When an In atom (bonded to 5 O at 2.06 to 2.19 Å; 3.3 Å from the defect's centre; 1.3 Å into the amorphous In2O3 from the interface) at an O vacancy with 2 La in place of 2 Hf beside it (charge 0; 1.6 Å into the amorphous HfO2 from the interface) in a stack of a-HfO2 on a-In2O3 is calculated with HSE06 (remark: one small model of the interface; includes a wider rearrangement of the stack), the q_IAO(In) in the ground state is 1.20 e. We ran r2SCAN+rVV10 on the RuCp2/Cu(100) adsorption system with no coadsorbates (not dissociated, surface concentration 0.99E14 cm-2) (remark: partly dissociated, with a bond stretched by over 18%) and found that its minimum Ru-Cu distance between adsorbate Ru and surface Cu is 2.56 Å, its minimum C-Cu distance between adsorbate C and surface Cu is 2.08 Å, its largest Δd(Ru-C) on adsorption is 2.608 Å, its largest Δd(C-H) on adsorption is 0.052 Å and its maximum adsorption-induced C–C bond length change is 0.019 Å. When an S atom (in SH; bonded to H, and to Sn of the surface; accepting 2 H bonds from O, donating an H bond to O) of the adsorbed product of the step OH* + H2S → SH* + H2O on hydroxylated rutile SnO2(110) with 4.7 terminal and 4.7 bridging OH per nm² (surface coverage 0.78 nm⁻²) is calculated with r2SCAN on r2SCAN+rVV10 geometries (remark: the product may have lower forms), the Bader effective charge of sulfur in the ground state is -0.52 e, the S Bader charge (core-hole state, incl. hole charge) is -0.33 e and the extra electrons in the adsorbate's Bader volumes with the core hole relative to the ground state (overestimate of charge transfer) is 0.43. When Pb substituting for Al at the Σ9 (221)[1-10] symmetric tilt grain boundary in fcc Al (lead at an areal density of one atom per 0.48 nm² of interface, tensile loading normal to the interface at 0 K, no transverse strain allowed, 80-site bicrystal with a minimum width of 5.6 Å and interfaces 14 Å apart) is calculated with RPBE (remark: not checked against measurements; a rearranged structure's, as its atoms slid first; usually a few % past an instability), the maximum normal stress in a first-principles tensile test is 6.1 GPa. We ran transition-state theory with Eckart tunneling on r2SCAN-D4//ωB97X-D3(BJ) (ωB97X-V for some structures) on the gas-phase ligand exchange W(CH3)F5 + Al(CH3)3 → W(CH3)2F4 + Al(CH3)2F (remark: not checked against measurements; in ωB97M-V at 300 °C it's limited by collisions, so only an upper bound; overstated, as the saddle lies below the reactants) and found that its log10 of the high-pressure-limit rate constant (cm³ molecule⁻¹ s⁻¹) at 100 °C is -9.5, its log10 of the high-pressure-limit rate constant (cm³ molecule⁻¹ s⁻¹) at 200 °C is -9.5, its log10 of the high-pressure-limit rate constant (cm³ molecule⁻¹ s⁻¹) at 300 °C is -9.5 and its log10 of the high-pressure-limit rate constant (cm³ molecule⁻¹ s⁻¹) at 400 °C is -9.8. When an O atom (bonded to 3 In; 3.89 Å from the defect) at interstitial H (charge -1; as H on metal; nearest metals In at 1.8 Å, In at 2.0 Å, In at 2.1 Å, Ga at 3.2 Å and In at 3.5 Å) in amorphous indium gallium oxide with an atomic In:Ga ratio of 2:1 is calculated with r2SCAN (remark: not checked against measurements; a learned potential made the glass; usually not the lowest form at this charge; without the cell's charged background, about 0.2 eV higher per unit of positive charge; with the core hole its sign may differ), the initial-state O 1s binding energy relative to the average for oxygen in the defect-free film is 0.06 eV and the initial-state O 1s core-level binding energy shift relative to the same atom in the defect-free structure is 0.04 eV. We ran RPBE at r2SCAN's lattice on Li(Zn)-Va(Se) in zincblende zinc monoselenide (#216) (trigonal C_3v center, charge q = +1) (remark: the structure may be metastable in r2SCAN) and found that its ⟨d(Li–Se)⟩ (defect Li, 3 neighbors, 64-site cell, 1 k-point) is 2.396 Å. We ran B2GP-PLYP-D3(BJ)//ωB97X-D3(BJ) on gaseous SiCpF2 (name: (cyclopentadienyl)difluorosilicon) (remark: not checked against measurements) and found that its adiabatic electron affinity EA_ad is 2.17 eV and its vertical detachment energy (VDE) of the anion is 2.99 eV. When the reaction Co(Me-amd)2(g) + 2 SiH4(g) → CoSi2(s) + 2 CH3CHNCH3(g) + 2 HCN(g) + 5 H2(g) (Me-amd: N,N'-dimethylacetamidinate) is calculated with ωB97M(2) with measured sublimation enthalpies and rev-vdW-DF2's formation energy of the solid (remark: the same calculation in ωB97M-V missed its lab check), the enthalpy of reaction at 298 K is 0.31 eV. When an O atom (bonded to 3 In at 2.11 to 2.19 Å) (the lower in coupling of 2 such) in amorphous In2O3 (defect-free, quenched sample 7) is calculated with r2SCAN with semicore states (remark: such values missed their lab check; a learned potential made the glass; the sign means little, as η is near 1), the NQCC C_Q for ¹⁷O is 1.96 MHz. When Ti on Ga's site next to interstitial O in beta-Ga2O3 (C2/m) (charge 0, spin 1/2, on the Ga site with 6 O at a mean 2.00 Å, about C1 symmetry, nucleus: Ti with 7 O at 1.92 to 2.22 Å, part of the defect, 1.93 Å from the atom with the most spin) is calculated with r2SCAN on HSE06 geometries (remark: not checked against measurements; this charge is never the stable one), the ⁴⁷Ti QCC is 26.7 MHz. When a gain peak (mostly the C-O stretch of CO bonded to Ru) in the infrared difference spectrum (after less before, reacting groups only, field normal to the surface, 20 cm-1 line width) of the step O-H* + RuCpEt(CO)2 → O-Ru(C5H5)(CO)2* + C2H6 on α-cristobalite SiO2(101) with 4.9 single silanols per nm² (1.6 nm² cell) is calculated with r2SCAN+rVV10 (remark: not checked against measurements; the product may have lower forms), the increase in infrared intensity per cell (equivalent single line of the same height) is 64 km/mol. We ran r2SCAN+rVV10 on the etch step (*Ge)3GeCl + F(g) → (*Ge)2GeClF + *Ge• (F• breaking the Ge-Ge back bond) on Ge(111) with a monolayer of Cl (one on each outermost Ge atom) (periodic slab with a lateral area of 1.25 nm²) (remark: not checked against measurements) and found that its E(product) − E(separated reactants) is -2.33 eV. When the reaction Si-N + H2 → Si-H + H-N of one molecule with one Si-N bond in amorphous hydrogenated silicon carbonitride (a-SiCN:H) containing 21 at.% hydrogen (Si46N32C26H28 model) (at one 1.87 Å bond picked for a low transition state, with the attacked Si bonded to 3 N and 1 C, and the leaving N to 3 Si at angles of 108° and 133° to the bond, with the molecule beside it, before it reacts) is calculated with r2SCAN+rVV10 (remark: the glass is a bond-switching model), the leaving-group distance d(Si–N_lg) at the attacked Si is 1.92 Å, the interatomic distance from the attacked Si center to the attacking H of the reacting molecule is 1.92 Å, the attacking hydrogen–transferred hydrogen separation is 0.76 Å and the d(N_leaving–H_transferred) is 1.98 Å. When the gas-phase ion-pair formation e⁻ + AsMe2(NEt2) → AsMe2⁻ + NEt2⁺ (rearranged) + e⁻ is calculated with CCSD(T)//ωB97X-D3(BJ) (remark: not checked against measurements), the thermochemical threshold at 0 K is 6.87 eV. We ran RPBE + harmonic transition-state theory on rescaled rev-vdW-DF2 geometries and vibrations on outward diffusion of N at the Co/Si-terminated CoSi(100) surface (1.3 N atoms/nm², from its most stable site 2.15 to 4.3 Å deep to that up to 2.15 Å deep) (remark: not checked against measurements; a lower route may have been missed) and found that its log10 of the rate coefficient in 1/s at 200 °C is 3.1, its log10 of the rate coefficient in 1/s at 300 °C is 4.9 and its log10 of the rate coefficient in 1/s at 400 °C is 6.1. We ran rev-vdW-DF2 on inward diffusion of N at the Si-terminated tetragonal WSi2(112) surface (the most weakly bound atom of an adsorbed layer of 4.8 N atoms/nm² (4 per cell), with the others left on the surface, from its most stable site on the surface to that up to 2.15 Å deep) (remark: not checked against measurements; the saddle leads to a state with a displaced host atom) and found that its Ea (overall, without ZPE) is 1.85 eV, its zero-point energy (ZPE) contribution to the activation barrier is -0.02 eV and its frequency factor at 300 °C is 7.1e+12 s⁻¹. We ran PBEsol on the band of the rock of NH2 bonded to two Ir (2 modes per cell) at the reacting site after the step N2H4 → NH2* + NH2* (N2H4 dissociates at its N-N bond) on bare Ir(111) (1.0 nm² cell) (remark: such values missed their lab check in r2SCAN+rVV10; the product may have lower forms) and found that its intensity-weighted average harmonic wavenumber is 707 1/cm. We ran PBEsol on the band of the bend of CH bonded to two C and Ru (mixed with the C-C stretch of CH bonded to two C and Ru; the highest in wavenumber of 6 such; 2 modes per cell) at the reacting site after the step Si-H* + RuCp2 → Si-Ru(C5H5)* + CpH on 2×1-reconstructed (100) face of silicon with one hydrogen atom chemisorbed on every dimer atom (lateral cell size 1.2 nm²) (remark: the product may have lower forms) and found that its intensity-weighted average harmonic wavenumber is 1388 1/cm. When SiHCl2 adsorbed on the CH2CHCH2-precovered Si-terminated NiSi2(111) surface (5.2 CH2CHCH2/nm²) (simulation cell of 1.15 nm² in the surface plane) is calculated with rev-vdW-DF2 (remark: the surface itself rearranges; the layer has a lower arrangement that the search missed; the search may have missed a lower arrangement of the layer), the nearest-neighbor distance from adsorbate Si to surface Si is 2.46 Å, the max. Cl-Si bond length (adsorbate) is 2.10 Å and the Si–H bond distance in the adsorbate is 1.48 Å. When B on C's site next to Ge on Si's site in 4H-SiC (P63mc) (in its lowest form at each charge) is calculated with r2SCAN (remark: not checked against measurements), the minimum principal component of the elastic dipole tensor, charge state -1, Fermi level at the valence band maximum (positive for expansion) is 9.6 eV, the elastic dipole P_mid (intermediate eigenvalue, positive for outward expansion of the crystal), charge -1, EF = VBM is 10.2 eV and the largest principal value of the elastic dipole tensor in charge state -1 with the Fermi level at the VBM (positive for lattice expansion) is 14.3 eV. We ran PBEsol on HSE06 geometries on Ta on Hf's site next to a vacancy of O in HfZrO4 (Pc) (polar orthorhombic phase, Hf and Zr in alternate (001) planes, charge -2, spin 1/2, on the O site with 1 Hf and 2 Zr at a mean 2.11 Å, about C1 symmetry, nucleus: Zr with 6 O at 2.03 to 2.31 Å, 3.06 Å from the atom with the most spin) (remark: hardly checked against measurements for such a metal; the isotropic part lacks core polarization) and found that its Zr-91 spin-dipolar hyperfine constant A_dip (A∥ = A_iso + 2A_dip) is -6.45 MHz. When La(Al)-Zr(Al) in α-aluminum(III) oxide (charge +1, atom: Zr with 6 O at 2.01 to 2.09 Å, part of the defect) is calculated with PBEsol ΔSCF on r2SCAN geometries (remark: such values missed their lab check, which had only other elements), the ΔEB(Zr 3d) relative to Zr_Al (q = +1) is -0.33 eV. When H on P's site in zinc-blende BP (F-43m) (charge +2, H relaxed off the site, no free-carrier scattering, 1e20 defects/cm³) is calculated with r2SCAN + T-matrix and Boltzmann transport (remark: this method missed its lab check on dopants that give free carriers), the phonon thermal conductivity kph at 300 K for a Casimir length of 20 nm is 22.5 W m-1 K-1, the phonon thermal conductivity kph at 300 K for a Casimir length of 100 nm is 43.9 W m-1 K-1 and the phonon thermal conductivity kph at 300 K for a Casimir length of 1000 nm is 75.0 W m-1 K-1. When the Ir(Ti) defect in tetragonal strontium titanium trioxide (#140) (charge +2, spin 3/2, about C1 symmetry, nucleus: Ir with 6 O at 1.89 to 1.92 Å, part of the defect and with the most spin) is calculated with DD-PBE0 on HSE06 geometries (remark: some of the distortion may be the host's own), the N↑ − N↓ in the atom's Voronoi cell is 1.554 electrons. When an N dangling bond (backed by two Si) with Se in place of the N near the interface of nitrided SiO2 on Si0.75Ge0.25(110) strained to Si (depth in Si0.75Ge0.25 = 0.2 Å, relative to interface 2) is calculated with HSE06 (remark: one site in one model; the defect moves or rebonds away from this site; not checked against measurements), the passivation reaction energy (negative if exothermic) exchanging atoms with trigonal Se and N2 molecules (Fermi level at mid-gap of Si0.75Ge0.25) is 0.73 eV. We ran r2SCAN molecular dynamics on the recoil ejection of TiF from the surface of clean TiN(100) surface after addition of 2.8 F/nm² (center-of-mass impulse on TiF along the outward normal, with its Ti atom 1.82 Å below the highest atom and 5 Ti-N bonds to the substrate, cell area 0.71 nm², T = 0 K) (remark: not checked against measurements; the threshold for a recoil of one of its atoms alone could be quite different) and found that its threshold recoil energy is 8.30 eV and its threshold recoil energy as a multiple of the removal energy without relaxation is 1.01. When a short-circuited Mo(110)/ZrO2(001)/Mo(110) capacitor with a polar Pca2_1 film (8 cation planes thick, bcc Mo strained to fit the film, abrupt single-domain model, polarization counted from cubic fluorite, with 1/2 N added for each outermost cation at its top interface, at the bottom electrode) is calculated with PBEsol with a finer k-mesh on r2SCAN+rVV10 geometries (remark: the same calculation in r2SCAN+rVV10 missed its lab check; includes any change in the interface's bonding), the n-type SBH difference between polarization states (away from minus toward the electrode) is -0.09 eV. When Be(B)-Be(B) in h-boron nitride (#194) (at the measured lattice, charge +1, spin 3/2, about C1 symmetry, nucleus: N with 2 B at 1.42 to 1.44 Å and 1 Be at 1.57 Å, 2.75 Å from the atom with the most spin) is calculated with HSE06, the smallest-magnitude principal value of the ¹⁴N hyperfine tensor is -2.08 MHz, the principal component of A(¹⁴N) with the second-largest magnitude is -2.15 MHz, the largest-magnitude principal value of the ¹⁴N hyperfine tensor is 14.9 MHz and the core-polarization contribution to the ¹⁴N isotropic hyperfine coupling constant is -5.70 MHz. We ran HSE06 on near-interface Si_Al in an a-Al2O3/a-SiO2 stack (layer: amorphous Al2O3, distance from interface 2: 0.1 Å, bonded atoms: 4 O) (remark: one site in one model; includes a wider rearrangement of the stack; not converged with the cell's size; this method missed its lab check) and found that its +1/-1 CTL referenced to the VBM of amorphous Al2O3 is 4.44 eV, its conduction band minimum of amorphous Al2O3 minus the (+1/-1) charge transition level is 1.00 eV, its +1/-1 CTL referenced to the VBM of amorphous SiO2 is 4.92 eV and its conduction band minimum of amorphous SiO2 minus the (+1/-1) charge transition level is 2.55 eV. We ran PBEsol on r2SCAN geometries on interstitial Ag in a-SiN:H with 20 at.% H (defect charge +1, ensemble average over cells) (remark: not checked against measurements; the glass is a bond-switching model; the guest binds to a flaw of the glass in some cells) and found that its Em (10 Å, from lowest-energy site) is 1.09 eV. We ran ωB97M-V//ωB97X-D3(BJ) on the gas-phase protolysis Nb(N(CH3)2)5 + HI → Nb(N(CH3)2)4I + HN(CH3)2 (remark: this method missed its lab check on transition metals' reaction enthalpies) and found that its enthalpy of reaction at 298 K is -100.1 kJ mol⁻¹, its ΔGr at 1 bar and 100 °C is -118.6 kJ mol⁻¹, its ΔGr at 1 bar and 200 °C is -122.4 kJ mol⁻¹, its ΔGr at 1 bar and 300 °C is -125.9 kJ mol⁻¹ and its ΔGr at 1 bar and 400 °C is -129.0 kJ mol⁻¹.